Simulation summary

As2S3(010) on top of Sb2Te3(0001) | r2SCAN+rVV10 with HSE06 band edges | VBO (As2S3 − Sb2Te3) -1.32 eV | CBO (As2S3 − Sb2Te3) 1.17 eV